When monoclinic Ba3Ga4Si2 (C2/m) is calculated with DFT-r2SCAN, the elastic stiffness constant C44 is 42.0 GPa, the elastic stiffness constant C55 is 40.7 GPa, the elastic stiffness constant C66 is 39.4 GPa, the elastic stiffness constant C15 is -4.0 GPa, the elastic stiffness constant C25 is -2.0 GPa and the elastic stiffness constant C35 is -7.8 GPa.

We ran r²SCAN+rVV10 on triclinic C13H14N2O6 (P1) and found that its theoretical smallest direct gap is 1.74 eV.

When tetragonal Sr2Pd4Sn3Ge (P-4m2) is calculated with DFT-r2SCAN, the PDOS(E_F) of strontium 4d orbitals per eV per atom of Sr is 0.46, the PDOS(E_F) of palladium 4d orbitals per eV per atom of Pd is 0.27, the PDOS(E_F) of tin 5s orbitals per eV per atom of Sn is 0.055, the PDOS(E_F) of tin 5p orbitals per eV per atom of Sn is 0.60, the PDOS(E_F) of germanium 4s orbitals per eV per atom of Ge is 0.072 and the PDOS(E_F) of germanium 4p orbitals per eV per atom of Ge is 0.51.

We ran DFT-r2SCAN on rhombohedral Ti6Co7 (R-3m) and found that its theoretical VBM–CBM gap is 0.0 eV.

We ran DFT-r2SCAN on tetragonal LaIr4Ge6 (I-42m) and found that its minimum Ir–Ge interatomic distance is 2.40 Å and its minimum La–Ir interatomic distance is 3.11 Å.

When tetragonal LiCuIn2S4 (I-4) is calculated with r²SCAN shifted to the HSE06 gap, the refractive index for 589 nm light polarised normal to the c axis is 2.74 and the n_c(589 nm) is 2.67.

When triclinic C10H16BrN2S4Sb (P-1) is calculated with r²SCAN+rVV10, the minimum H–C interatomic distance is 1.09 Å, the minimum N–C interatomic distance is 1.31 Å, the minimum C–S interatomic distance is 1.70 Å, the minimum Sb–S interatomic distance is 2.49 Å and the minimum H–Br interatomic distance is 2.72 Å.

We ran r²SCAN+rVV10 on K2NaGaAs2 (Ibam) and found that its dE_g/dP is 162 meV/GPa, its theoretical slope of E_g versus the natural logarithm of volume is -4.14 eV, its theoretical direct band gap deformation potential ∂E_g,dir/∂ln V is -4.14 eV and its bulk modulus (K) is 25.6 GPa.

When cubic Y3Co4Al4 (I-43m) is calculated with DFT-r2SCAN, the aluminum electric field gradient (V_zz) is -3.18 ×10²¹ V/m², the quadrupole asymmetry parameter for aluminum is 0.04, the abs(C_Q) for Al is 11.3 MHz and the highest pure quadrupole resonance frequency of aluminum is 3.38 MHz.

We ran DFT-r2SCAN on hexagonal ScBe5 (P6/mmm) and found that its average volume of scandium atoms by Bader partitioning is 10.8 Å3 and its average volume of beryllium atoms by Bader partitioning is 10.3 Å3.

We ran DFT-r2SCAN on orthorhombic MgRuSi2 (Cmcm) and found that its theoretical VBM–CBM gap is 0.0 eV.

When rhombohedral Sr4PdO6 (R-3c) is calculated with r²SCAN shifted to the HSE06 gap, the refractive index for 589 nm light polarised normal to the c axis is 2.19 and the n_c(589 nm) is 2.22.

When triclinic Se2S (P1) is calculated with DFT-HSE06, the theoretical smallest direct gap is 2.50 eV and the theoretical fundamental gap including spin–orbit effects is 2.33 eV.

We ran DFT-r2SCAN on tetragonal MnNi9Zn2 (P4/mmm) and found that its average volume of manganese atoms by Bader partitioning is 10.0 Å3, its average volume of nickel atoms by Bader partitioning is 11.3 Å3 and its average volume of zinc atoms by Bader partitioning is 10.4 Å3.

We ran r²SCAN+rVV10 on monoclinic Rb2CeBiSe4 (P2/m) and found that its electron density-of-states effective mass is 0.60 mₑ, its effective conduction band density of states (300 K) is 1.2e+19 cm^-3, its energy separation to the next conduction band of the same spin is 0.02 eV, its hole DOS effective mass is 17 mₑ, its valence band effective density of states N_v at 300 K is 1.7e+21 cm^-3 and its energy separation to the next valence band of the same spin is 1.45 eV.

We ran DFT-r2SCAN on monoclinic CrZn2Al8 (C2/m) and found that its ρ × λ (worst axis) is 13.1 ×10⁻¹⁶ Ω m² and its spin polarization P of the electric current is 2 %.